Calculated properties

Crystal  Symmetry  Functional  Transverse elastic wave velocity in the polycrystal [km s⁻¹]  Debye temperature from elastic wave velocities [K]
Cr2RhAu5  I4/mmm, #139  DFT (PBEsol)  1.825  243.9